First-principles data

tetragonal GaHf2Sb3 (P-4m2) / r2SCAN / lowest zone-center optical phonon frequency (negative if imaginary) 76.40 cm-1
Y2ZnAl3 (P3m1) / r²SCAN+SOC / volume 21 A^3/atom
rhombohedral ordered Sn0.5Ge1.5O3 (R3), at a pressure of 1.5 GPa / SCAN+rVV10 / theoretical minimum direct band gap 3.564 eV
tetragonal Y2Ag (P4/mmm) / PET-MAD-S 1.6 (machine-learned potential) / bulk elastic modulus 51 GPa
rhombohedral H3SBr (R3m), uniaxially strained by -3% along [1-100] / rVV10 (remark: doubtful: it relaxed to a cell whose proportions differ from the given one's by over 8%; without LO-TO splitting) / highest-frequency Γ mode without LO–TO splitting 2129 cm-1
orthorhombic Co2Mn2YLaP4 (C222) / PBEsol / volume 14 A^3/atom
tetragonal Al4Ni3Ru (P4/mmm) / PBEsol / lowest zone-center optical phonon frequency (negative if imaginary) 110.2 cm-1
rhombohedral Al2InSc2N5 (R3m) / r2SCAN (remark: without LO-TO splitting) / highest-frequency Γ mode without LO–TO splitting 728 cm-1
tetragonal Ni2PdPtSi2 (P4mm), uniaxially strained by +1.6% along [001], zero transverse strain / r2SCAN / density of states N(E) averaged over approximately EF ± 0.2 eV 0.163 states/eV per atom / free-carrier plasma energy averaged over all directions 3.614 eV / basal-plane Drude plasma energy ħω_p 3.792 eV / bare c-axis plasma frequency ωp,c 3.228 eV / ρ0λ averaged over transport directions 26.95 10⁻¹⁶ Ω m² / in-plane ρ0 × λ (⊥ c) 24.60 10⁻¹⁶ Ω m²
tetragonal RuCaSr2O6 (I4/m) / PBEsol / density of states N(E) averaged over approximately EF ± 0.2 eV 0.423 states/eV per atom / electron spin polarization in an energy window around EF 82.54 % / max. atomic spin moment ms 1.056 μ_B
cubic SnNiLuLi (F-43m), biaxial ε∥ = +1%, (001) plane / HSE06 / theoretical band gap 0.5 eV
orthorhombic Co6GaTi2Sc3 (Immm) / vdW-DF-C09 / net magnetic moment μ 0.1 μ_B/atom
monoclinic CaSr2BaSe4 (P2/m), keeping the BaSr2CaTe4 lattice / DD-r²SCANH / theoretical minimum direct band gap 3.770 eV
cubic BiGaNb6 (Pm-3) / MACE-MPA-0 (machine-learned potential) / volume 19 A^3/atom
rhombohedral Zn2Cd3S3Se2 (R3m) / Stillinger-Weber (force field) / GH 38.58 GPa / Hill-averaged Young's modulus 97.00 GPa / elastic tensor component C11 120.8 GPa / elastic tensor component C12 39.82 GPa / elastic tensor component C13 37.71 GPa / elastic tensor component C33 127.4 GPa
rhombohedral KICl2 (R-3m) / HSE06 / mass per unit volume 2.896 g/cc / avg. NN distance rNN 2.783 Å / lattice parameter a 6.045 Å / c-axis length 12.88 Å / ⟨d⟩ from the K site to its 14 NNs 3.818 Å